Calculated properties

We ran r2SCAN on CuAl (space group R-3m, rhombohedral) and found that its elastic constant C13 is 67.32 GPa, its elastic constant C33 is 288.1 GPa, its elastic constant C44 is 53.41 GPa, its Poisson's ratio (Voigt–Reuss–Hill average) is 0.323, its longitudinal sound velocity vl (polycrystalline) is 5.803 km/s and its polycrystalline transverse sound velocity is 2.966 km/s. When MgBeSe2 (space group R-3m, rhombohedral) is calculated with vdW-DF-cx (remark: doubtful: the cell isn't fully relaxed), the elastic constant C13 is 74.66 GPa, the elastic constant C33 is 190.9 GPa and the elastic constant C44 is 78.69 GPa. When Li2SbNbO6 (space group R-3, rhombohedral) is calculated with r2SCAN, the elastic constant C13 is 109.8 GPa, the elastic constant C33 is 290.1 GPa, the elastic constant C44 is 126.6 GPa, the Poisson's ratio (Voigt–Reuss–Hill average) is 0.218, the longitudinal sound velocity vl (polycrystalline) is 7.651 km/s and the polycrystalline transverse sound velocity is 4.592 km/s. We ran PBEsol on Cd4TeSe2S (space group P-42m) and found that its elastic constant C13 is 45.38 GPa, its elastic constant C33 is 63.70 GPa, its elastic constant C44 is 21.87 GPa, its Poisson's ratio (Voigt–Reuss–Hill average) is 0.365, its longitudinal sound velocity vl (polycrystalline) is 3.597 km/s and its polycrystalline transverse sound velocity is 1.659 km/s. When ordered Si0.5Sn0.5 (space group R-3m, rhombohedral) is calculated with PBEsol, the elastic constant C13 is 40.64 GPa, the elastic constant C33 is 114.1 GPa, the elastic constant C44 is 22.87 GPa, the Poisson's ratio (Voigt–Reuss–Hill average) is 0.331, the Vickers hardness (empirical model) is 3.070 GPa and the longitudinal sound velocity vl (polycrystalline) is 4.196 km/s. We ran r2SCAN on zinc silicon diphosphide (ZnSiP2) (space group I-42d, tetragonal) (in the unit cell of ZnGeP2) and found that its elastic constant C13 is 48.00 GPa, its elastic constant C33 is 130.8 GPa, its elastic constant C44 is 72.04 GPa, its Poisson's ratio (Voigt–Reuss–Hill average) is 0.195, its longitudinal sound velocity vl (polycrystalline) is 6.816 km/s and its polycrystalline transverse sound velocity is 4.197 km/s. When TlAl2P3 (space group I-4m2, tetragonal) is calculated with PBE, the elastic constant C13 is 52.12 GPa, the elastic constant C33 is 100.2 GPa, the elastic constant C44 is 48.92 GPa, the Poisson's ratio (Voigt–Reuss–Hill average) is 0.269, the longitudinal sound velocity vl (polycrystalline) is 5.344 km/s and the polycrystalline transverse sound velocity is 3.005 km/s. We ran PBE on Ta2Cu (space group P4/mmm, tetragonal) and found that its elastic constant C13 is 125.2 GPa, its elastic constant C33 is 233.5 GPa, its elastic constant C44 is 41.06 GPa, its Poisson's ratio (Voigt–Reuss–Hill average) is 0.366, its longitudinal sound velocity vl (polycrystalline) is 4.174 km/s and its polycrystalline transverse sound velocity is 1.921 km/s. When Mg2CdZnO4 (space group P3m1) is calculated with LDA, the elastic constant C13 is 98.64 GPa, the elastic constant C33 is 193.6 GPa and the elastic constant C44 is 30.59 GPa. We ran PBEsol on YScInN3 (space group I4mm) and found that its elastic constant C13 is 116.6 GPa, its elastic constant C33 is 285.3 GPa, its elastic constant C44 is 111.8 GPa, its Poisson's ratio (Voigt–Reuss–Hill average) is 0.240, its longitudinal sound velocity vl (polycrystalline) is 7.161 km/s and its polycrystalline transverse sound velocity is 4.186 km/s. When Hf2CN (space group P4/mmm, tetragonal) (in the unit cell of Ti2CN) is calculated with PBE, the elastic constant C13 is 210.3 GPa, the elastic constant C33 is 1215 GPa and the elastic constant C44 is 209.3 GPa. When ordered Ti0.5Zr0.5C (space group P4/mmm, tetragonal) is calculated with PBE, the elastic constant C13 is 106.7 GPa, the elastic constant C33 is 478.3 GPa, the elastic constant C44 is 157.7 GPa, the Poisson's ratio (Voigt–Reuss–Hill average) is 0.209, the longitudinal sound velocity vl (polycrystalline) is 8.817 km/s and the polycrystalline transverse sound velocity is 5.349 km/s. We ran PBEsol on Cu2ClBr (space group P3m1) and found that its elastic constant C13 is 46.24 GPa, its elastic constant C33 is 89.13 GPa and its elastic constant C44 is 9.14 GPa. When Ag2Cl (space group P-3m1, trigonal) is calculated with revPBE+D3(BJ), the elastic constant C13 is 60.83 GPa, the elastic constant C33 is 165.1 GPa, the elastic constant C44 is 19.84 GPa, the Poisson's ratio (Voigt–Reuss–Hill average) is 0.370, the longitudinal sound velocity vl (polycrystalline) is 3.535 km/s and the polycrystalline transverse sound velocity is 1.604 km/s. When TiNbRu2 (space group P4/mmm) is calculated with PBEsol, the elastic constant C13 is 204.2 GPa, the elastic constant C33 is 334.2 GPa and the elastic constant C44 is 86.74 GPa. When Al3AsSb2 (space group P3m1, trigonal) is calculated with LDA, the elastic constant C13 is 31.56 GPa, the elastic constant C33 is 121.6 GPa and the elastic constant C44 is 30.75 GPa.